| compound | case | method | remark | result |
|---|---|---|---|---|
| interstitial H in a non-crystalline In-Ga-Zn mixed oxide (In:Ga:Zn = 2:1:1 by moles of metal) | mean for O sites in In2Zn1 coordination | r²SCAN | a learned potential made the glass; not checked against measurements | relative site energy versus the average O site (q = +1) -0.29 eV |
| oxygen vacancy in amorphous In–Ga–Zn–O (In:Ga:Zn = 3:1:2) | arithmetic mean over O sites with 4-fold coordination by In | r²SCAN | a learned potential made the glass; not checked against measurements | relative site energy versus the average O site (q = +2) 0.14 eV |
| interstitial H in a non-crystalline In-Ga-Zn mixed oxide (In:Ga:Zn = 2:2:1 by moles of metal) | mean for O sites in In2Zn1 coordination | r²SCAN | a learned potential made the glass; not checked against measurements | relative site energy versus the average O site (q = +1) -0.46 eV |
| interstitial H in a non-crystalline In-Ga-Zn mixed oxide (In:Ga:Zn = 2:3:1 by moles of metal) | mean for O sites in Ga2Zn2 coordination | r²SCAN | a learned potential made the glass; not checked against measurements | relative site energy versus the average O site (q = +1) 0.11 eV |
| vacant O site in amorphous InGaZnO4 (270 K/ps quench) | mean for O sites in In2Zn2 coordination | r²SCAN | a learned potential made the glass; not checked against measurements | relative site energy versus the average O site (q = +2) -0.18 eV |
| interstitial hydrogen in amorphous indium zinc oxide (In:Zn = 1:3) | mean for O sites in In1Zn3 coordination | r²SCAN | a learned potential made the glass; not checked against measurements | relative site energy versus the average O site (q = +1) 0.03 eV |
| an O vacancy in amorphous In-Ga-Zn oxide (In:Ga:Zn = 1:3:6) | mean over O sites bonded to 3 Ga | r²SCAN | a learned potential made the glass; not checked against measurements | relative site energy versus the average O site (q = +2) 0.03 eV |
| oxygen vacancy in amorphous In–Ga–Zn–O (In:Ga:Zn = 1:1:4) | mean for O sites in In1Zn3 coordination | r²SCAN | a learned potential made the glass; not checked against measurements | relative site energy versus the average O site (q = +2) -0.13 eV |
| interstitial H in a non-crystalline In-Ga-Zn mixed oxide (In:Ga:Zn = 1:3:2 by moles of metal) | mean for O sites in Ga3Zn1 coordination | r²SCAN | a learned potential made the glass; not checked against measurements | relative site energy versus the average O site (q = +1) 0.34 eV |
| interstitial H in a non-crystalline In-Ga-Zn mixed oxide (In:Ga:Zn = 1:2:1 by moles of metal) | mean for O sites in In3Ga1 coordination | r²SCAN | a learned potential made the glass; not checked against measurements | relative site energy versus the average O site (q = +1) 0.24 eV |
| interstitial H in a non-crystalline In-Ga-Zn mixed oxide (In:Ga:Zn = 10:1:1 by moles of metal) | avg. over O sites with 2 O–In, 1 O–Ga and 1 O–Zn bonds | r²SCAN | a learned potential made the glass; not checked against measurements | relative site energy versus the average O site (q = +1) 0.21 eV |
| oxygen vacancy in amorphous In–Ga–Zn–O (In:Ga:Zn = 3:2:1) | avg. over O sites with 1 O–In, 1 O–Ga and 2 O–Zn bonds | r²SCAN | a learned potential made the glass; not checked against measurements | relative site energy versus the average O site (q = +2) 0.08 eV |
| interstitial H in a non-crystalline In-Ga-Zn mixed oxide (In:Ga:Zn = 4:2:3 by moles of metal) | avg. over O sites with 1 O–In, 1 O–Ga and 1 O–Zn bonds | r²SCAN | a learned potential made the glass; not checked against measurements | relative site energy versus the average O site (q = +1) -0.10 eV |
| V_O in amorphous In-Ga-O (In:Ga = 1:2 at. ratio) | mean for O sites in In2Ga2 coordination | r²SCAN | a learned potential made the glass; not checked against measurements | relative site energy versus the average O site (q = +2) -0.14 eV |
| interstitial H in a non-crystalline In-Ga-Zn mixed oxide (In:Ga:Zn = 3:1:1 by moles of metal) | mean for O sites in In3Zn1 coordination | r²SCAN | a learned potential made the glass; not checked against measurements | relative site energy versus the average O site (q = +1) 0.03 eV |
| V_O in amorphous Ga-Zn-O (Ga:Zn = 1:1 at. ratio) | mean for O sites in Ga2Zn2 coordination | r²SCAN | a learned potential made the glass; not checked against measurements | relative site energy versus the average O site (q = +2) -0.21 eV |
| interstitial hydrogen in amorphous gallium zinc oxide (Ga:Zn = 1:5) | mean for O sites in Ga1Zn2 coordination | r²SCAN | a learned potential made the glass; not checked against measurements | relative site energy versus the average O site (q = +1) -0.16 eV |
| oxygen vacancy in amorphous In–Ga–Zn–O (In:Ga:Zn = 2:1:3) | arithmetic mean over O sites with 4-fold coordination by Zn | r²SCAN | a learned potential made the glass; not checked against measurements | relative site energy versus the average O site (q = +2) -0.06 eV |
| V_O in amorphous In-Ga-O (In:Ga = 1:1 at. ratio) | arithmetic mean over O sites with 3-fold coordination by In | r²SCAN | a learned potential made the glass; not checked against measurements | relative site energy versus the average O site (q = +2) 0.05 eV |
| interstitial H in a non-crystalline In-Ga-Zn mixed oxide (In:Ga:Zn = 5:1:6 by moles of metal) | avg. over O sites with 2 O–In, 1 O–Ga and 1 O–Zn bonds | r²SCAN | a learned potential made the glass; not checked against measurements | relative site energy versus the average O site (q = +1) 0.21 eV |
| interstitial hydrogen in amorphous indium zinc oxide (In:Zn = 1:5) | mean for O sites in In2Zn1 coordination | r²SCAN | a learned potential made the glass; not checked against measurements | relative site energy versus the average O site (q = +1) -0.22 eV |
| oxygen vacancy in amorphous In–Ga–Zn–O (In:Ga:Zn = 1:1:2) | avg. over O sites with 2 O–In, 1 O–Ga and 1 O–Zn bonds | r²SCAN | a learned potential made the glass; not checked against measurements | relative site energy versus the average O site (q = +2) 0.02 eV |
| oxygen vacancy in amorphous In–Ga–Zn–O (In:Ga:Zn = 5:1:3) | mean for O sites in In3Ga1 coordination | r²SCAN | a learned potential made the glass; not checked against measurements | relative site energy versus the average O site (q = +2) 0.13 eV |
| V_O in amorphous Ga-Zn-O (Ga:Zn = 1:2 at. ratio) | arithmetic mean over O sites with 3-fold coordination by Zn | r²SCAN | a learned potential made the glass; not checked against measurements | relative site energy versus the average O site (q = +2) -0.38 eV |
| interstitial hydrogen in amorphous indium zinc oxide (In:Zn = 2:1) | mean for O sites in In2Zn1 coordination | r²SCAN | a learned potential made the glass; not checked against measurements | relative site energy versus the average O site (q = +1) -0.37 eV |
| interstitial hydrogen in amorphous indium gallium oxide (In:Ga = 1:5) | mean for O sites in In1Ga3 coordination | r²SCAN | a learned potential made the glass; not checked against measurements | relative site energy versus the average O site (q = +1) 0.21 eV |
| oxygen vacancy in amorphous In–Ga–Zn–O (In:Ga:Zn = 4:1:1) | mean for O sites in In3Ga1 coordination | r²SCAN | a learned potential made the glass; not checked against measurements | relative site energy versus the average O site (q = +2) -0.09 eV |
| interstitial hydrogen in amorphous indium zinc oxide (In:Zn = 1:2) | mean for O sites in In2Zn3 coordination | r²SCAN | a learned potential made the glass; not checked against measurements | relative site energy versus the average O site (q = +1) 0.04 eV |